Within DD-r2SCAN, the Zr-Zr pair (Zr$_\text{Al}$–Zr$_\text{Al}$) in wurtzite AlN [P6$_{3}$mc] (lowest-energy configuration for each charge state) (remark: not checked against measurements) is found to have a relaxation volume (charge -1, Fermi level at the valence band top) of 19.3 Å³, a relaxation volume (charge -1, Fermi level at the conduction band bottom) of 12.3 Å³, a slope of the formation energy with tensile biaxial strain in the (001) plane (charge -1, Fermi level at the valence band top) of -721 meV/%, a slope of the formation energy with tensile strain under uniaxial stress along [100] (charge -1, Fermi level at the valence band top, minimum over orientations) of -289 meV/% and a slope of the formation energy with tensile strain under uniaxial stress along [100] (charge -1, Fermi level at the valence band top, maximum over orientations) of -241 meV/%.

A W interstitial in α-Al$_{2}$O$_{3}$ (net spin moment: 0 μB for charge 0, 1 μB for charge -1) was studied in DD-r2SCAN (remark: a lower electronic state was found; one charge is never the lowest (negative U); such values missed their lab check), where its relaxation energy (charge 0, from the geometry of charge -1) equals 3.27 eV.